PBEsol (partly with r2SCAN force constants) + T-matrix and Boltzmann transport run on 4H-silicon carbide, Er replacing C, 4H polytype, quasi-cubic (k) C site, charge +2, 1 unpaired electron, Er relaxed off the site, no free-carrier scattering, averaged over directions (remark: the same calculation in r2SCAN missed its lab check on dopants that give free carriers; the defect's scattering is probably a little low; leaves out scattering by the defect's spin or reorientation; rough, as it's largely extrapolated to long waves; from a small supercell, whose images affect the defect strongly) finished: lattice thermal conductivity at 300 K (1e21 defects/cm³) = 21.9 W/(m K)
r2SCAN + T-matrix and Boltzmann transport run on α-alumina, Mo_Al center, charge state +3, free-carrier scattering neglected, defect concentration 1 × 10²⁰ cm⁻³, directionally averaged (remark: this method missed its lab check on dopants that give free carriers; the defect's scattering is probably a little low; may not be converged in the phonon mesh) finished: lattice thermal conductivity at 300 K (free paths limited by boundaries to 20 nm) = 9.95 W/(m K), lattice thermal conductivity at 300 K (free paths limited by boundaries to 100 nm) = 14.8 W/(m K), lattice thermal conductivity at 300 K (free paths limited by boundaries to 1000 nm) = 21.3 W/(m K)
PBEsol (partly with r2SCAN force constants) + T-matrix and Boltzmann transport run on wurtzite GaN (space group P63mc), Be on Ga's site, charge -1, no free-carrier scattering, averaged over directions (remark: the same calculation in r2SCAN missed its lab check on dopants that give free carriers; the defect's scattering is probably a little low) finished: lattice thermal conductivity at 300 K (1e17 defects/cm³) = 224 W/(m K), lattice thermal conductivity at 300 K (1e18 defects/cm³) = 223 W/(m K), lattice thermal conductivity at 300 K (1e19 defects/cm³) = 209 W/(m K), lattice thermal conductivity at 300 K (1e20 defects/cm³) = 151 W/(m K), lattice thermal conductivity at 300 K (1e21 defects/cm³) = 68.8 W/(m K)
r2SCAN + T-matrix and Boltzmann transport run on rhombohedral indium gallium zinc oxide (space group R3m), F_O center, orientationally averaged, ordered configuration, Ga1Zn3-coordinated O site, defect charge +1, 1×10²⁰ defects per cm³, scattering by free carriers not included (remark: this method missed its lab check on dopants that give free carriers; the real, disordered material conducts heat much less well) finished: lattice thermal conductivity at 300 K (with only the defect's mass change) = 24.8 W/(m K)
PBEsol (partly with r2SCAN force constants) + T-matrix and Boltzmann transport run on c-boron nitride, Y_B center, defect conc. 1E20/cm³, charge 0 (remark: the same calculation in r2SCAN missed its lab check; from a small supercell, whose images affect the defect strongly) finished: lattice thermal conductivity at 300 K (free paths limited by boundaries to 20 nm) = 55.3 W/(m K), lattice thermal conductivity at 300 K (free paths limited by boundaries to 100 nm) = 128 W/(m K), lattice thermal conductivity at 300 K (free paths limited by boundaries to 1000 nm) = 202 W/(m K)
PBEsol (partly with r2SCAN force constants) + T-matrix and Boltzmann transport run on 2H-aluminum nitride, Br_N center, charge state +2, free-carrier scattering neglected, defect concentration 1 × 10²⁰ cm⁻³, directionally averaged (remark: the same calculation in r2SCAN missed its lab check on dopants that give free carriers) finished: lattice thermal conductivity at 300 K (with only the defect's mass change) = 146 W/(m K)
HSE06 (partly with r2SCAN force constants) + T-matrix and Boltzmann transport run on rock salt magnesium oxide, Ce_Mg center, charge +2, defect conc. 1E20 cm-3, w/o free-carrier scattering (remark: the same calculation in r2SCAN missed its lab check on dopants that give free carriers; the defect's scattering is probably a little low) finished: lattice thermal conductivity at 300 K (with only the defect's force-constant change) = 42.0 W/(m K)
HSE06 (partly with r2SCAN force constants) + T-matrix and Boltzmann transport run on cubic carbon (space group Fd-3m), Cu_C center, neutral defect with 3 unpaired electrons (remark: the same calculation in r2SCAN missed its lab check; leaves out scattering by the defect's spin or reorientation; rough, as it's largely extrapolated to long waves; from a small supercell, whose images affect the defect strongly) finished: lattice thermal conductivity at 300 K (1e21 defects/cm³) = 188 W/(m K)
HSE06 (partly with r2SCAN force constants) + T-matrix and Boltzmann transport run on zinc blende indium phosphide, H_P center, 1×10²⁰ cm⁻³ defects in the +2 charge state, H displaced from the lattice site on relaxation, without phonon–carrier scattering (remark: the same calculation in r2SCAN missed its lab check on dopants that give free carriers) finished: lattice thermal conductivity at 300 K (with only the defect's mass change) = 63.6 W/(m K)
PBEsol (partly with r2SCAN force constants) + T-matrix and Boltzmann transport run on monoclinic gallium oxide, As_Ga center, 1×10²⁰ cm⁻³ defects of charge +2 on octahedral gallium sites, free-carrier scattering omitted, a axis longest and b shortest (remark: the same calculation in r2SCAN missed its lab check on dopants that give free carriers; the defect's scattering is probably a little low) finished: lattice thermal conductivity at 300 K (along a) = 11.9 W/(m K), lattice thermal conductivity at 300 K (along b) = 19.5 W/(m K), lattice thermal conductivity at 300 K (perpendicular to a and b) = 15.7 W/(m K)
PBEsol (partly with r2SCAN force constants) + T-matrix and Boltzmann transport run on zinc blende aluminum arsenide, C_As center, charge -1, defect conc. 1E20 cm-3, w/o free-carrier scattering (remark: the same calculation in r2SCAN missed its lab check on dopants that give free carriers; the defect's scattering is probably a little low) finished: lattice thermal conductivity at 300 K (free paths limited by boundaries to 20 nm) = 5.91 W/(m K), lattice thermal conductivity at 300 K (free paths limited by boundaries to 100 nm) = 12.3 W/(m K), lattice thermal conductivity at 300 K (free paths limited by boundaries to 1000 nm) = 24.5 W/(m K)